formula & symmetry & case & method & remark & result & experiment \\
\hline
FeVSb & P6$_{3}$/mmc, no. 194 & Vac$_\text{Sb}^{×}$, relative to the pure elements, supercell of 36 atoms & MACE-MPA-0 (machine-learned potential) & - & formation energy -1.6 eV & - \\
Mo$_{3}$Nb$_{2}$Ti & Cmm2, no. 35 & (010) surface plane, film thickness 4.5 Å & r2SCAN & - & mean distance to the nearest neighbour 2.566 Å; distance between the film's outermost nuclei 2.395 Å; shortest distance between two atoms 2.403 Å & - \\
Sn$_{2}$Ge$_{5}$Si & Pmm2, no. 25 & - & r2SCAN & - & lattice constant a 4.143 Å; lattice constant b 4.156 Å; lattice constant c 11.78 Å & - \\
Ni$_{4}$Nb$_{5}$P$_{4}$ & P$\bar{1}$, no. 2 & - & SCAN+rVV10 & - & density of states within about 0.4 eV of the Fermi level 0.455 states/eV per atom & - \\
Pt$_{3}$HfSe$_{6}$Te$_{2}$ & P3m1, no. 156 & Bi$_\text{Se}$ (site 2 of 6), 1-in-18 replacement & rVV10 & - & substitution energy 0.5 eV & - \\
AlRbS$_{2}$ & C2, no. 5 & - & PBEsol & - & formation energy -1.3 eV per atom & - \\
La$_{4}$MgN & P$\bar{1}$, no. 2 & O$_\text{N}$, 1-in-6 replacement & PBEsol & - & substitution energy -2.7 eV & - \\
V$_{2}$CaSr$_{2}$O$_{8}$ & Cm, no. 8 & - & HSE06 & - & mean distance from Ca to its 6 nearest neighbours 2.496 Å; mean distance from Sr to its 6 nearest neighbours 2.604 Å & - \\
ZrAuAgK$_{2}$Te$_{4}$ & C222, no. 21 & - & PBEsol & - & bulk modulus 25 GPa & - \\
cubic TiSrO$_{3}$ & Pm$\bar{3}$m, no. 221 & Ir$_\text{Sr}$, 1-in-8 replacement & M08-SO & doubtful: the cell's symmetry or starting geometry may have kept it from a lower structure & calculated widest gap near the Fermi level 5.494 eV; calculated gap between filled and empty levels 5.494 eV; net spin moment of the cell 3 μB; largest spin moment on one atom 2.600 μB & undoped TiSrO3 (Pm-3m): band gap = 3.2 eV (bulk) \\
hexagonal PdTe & - & (11$\bar{2}$0) surface plane, film thickness 12.5 Å & HSE12s & - & density of states within about 0.2 eV of the Fermi level 0.362 states/eV per atom & - \\
TiTaC & R3m & Sn substituting for Ta (site 1 of 2), 1 in 8 & r2SCAN-L & doubtful: it includes the strain energy of another functional's geometry & substitution energy 2.7 eV & - \\
Al$_{3}$Ga$_{4}$As$_{7}$ & Imm2, no. 44 & P$_\text{As}$ (site 4 of 7), 1-in-14 replacement & PBEsol & - & calculated widest gap near the Fermi level 1.033 eV; calculated gap between filled and empty levels 1.033 eV & - \\
PtRh$_{2}$ScB & P2/m, no. 10 & Zn$_\text{Pt}$, 1-in-6 replacement & LDA & doubtful: it includes the strain energy of another functional's geometry & substitution energy 1.4 eV & - \\
In$_{4}$As$_{3}$Sb & P$\bar{4}$m2, no. 115 & V$_\text{In}^{×}$ (next to 2 As and 2 Sb), relative to the pure elements, supercell of 32 atoms & SCAN & doubtful: it includes the strain energy of another functional's geometry & formation energy 2.6 eV & - \\
rock-salt HfC & Fm$\bar{3}$m, no. 225 & Pd$_\text{Hf}$, x_Pd = 12.5% & PBEsol & - & density of states within about 0.4 eV of the Fermi level 0.162 states/eV per atom & - \\
PtNbS$_{2}$Se$_{2}$ & Pm, no. 6 & - & rVV10 & - & formation energy -0.6 eV per atom & - \\
ZnIr$_{3}$V$_{2}$ & P4/mmm, no. 123 & - & PBEsol & - & lowest optical phonon at the zone centre (negative if imaginary) 75.48 cm⁻¹ & - \\
GaRuMg$_{2}$ & P6$_{3}$/mmc, no. 194 & (10$\bar{1}$0) surface plane, film thickness 7.5 Å & optB88-vdW & - & work function 3.7 eV & - \\
Pt$_{4}$La$_{4}$Sr & I4/m, no. 87 & - & SevenNet-l3i5 (machine-learned potential) & - & elastic constant C44 7.29 GPa; Poisson's ratio (Hill average) 0.389; longitudinal speed of sound in a polycrystal 2.732 km/s; transverse speed of sound in a polycrystal 1.166 km/s; elastic Debye temperature 123.8 K & - \\
In$_{4}$LaBa$_{3}$ & P4/mmm, no. 123 & - & HSE06 & - & calculated band gap 0.0 eV & - \\
Mg4Zn11FeSe8Te8 & P3m1 & - & r2SCAN & - & lattice constant a 8.409 Å; lattice constant c 13.99 Å & - \\
Pd$_{3}$Co & P4/mmm, no. 123 & - & r2SCAN & - & lattice constant a 2.710 Å; lattice constant c 7.663 Å; density 11.16 g/cm³; mean distance to the nearest neighbour 2.637 Å; shortest distance between two atoms 2.612 Å & - \\
Al$_{4}$InLa$_{5}$ & P4/mmm, no. 123 & V$_\text{La}^{×}$ (site 3 of 3), 40-atom supercell & r2SCAN & - & density of states within about 0.4 eV of the Fermi level 0.602 states/eV per atom & - \\
PdRhCa$_{2}$ & Fm$\bar{3}$m, no. 225 & - & r2SCAN & - & density of states within about 0.4 eV of the Fermi level 0.393 states/eV per atom & - \\
D019 Ir$_{3}$W & P6$_{3}$/mmc, no. 194 & - & r2SCAN & - & density of states within about 0.4 eV of the Fermi level 0.544 states/eV per atom & - \\
SnAg$_{2}$GeTe$_{4}$ & Fmm2, no. 42 & V$_\text{Sn}^{×}$, 32-atom supercell & BEEF-vdW & - & density of states within about 0.4 eV of the Fermi level 0.413 states/eV per atom & - \\
VGeSb & P4/nmm, no. 129 & (100) surface plane, film thickness 7.2 Å & HSE06 & - & work function 4.2 eV & - \\
LiAg2Cl3 & I4/mmm & - & PBEsol & - & volume 19 Å³ per atom & - \\
RuNbP & Pnma, no. 62 & - & BEEF-vdW & doubtful: it includes the strain energy of another functional's geometry & formation energy -0.8 eV per atom & - \\
Rb2GeClBr3 & Immm & (100) surface, 10.3 Å film & PBEsol & - & calculated band gap 1.5 eV & - \\
GaAlMg$_{5}$Ca & C2/c, no. 15 & - & PET-OMat-S (machine-learned potential) & - & volume 24 Å³ per atom & - \\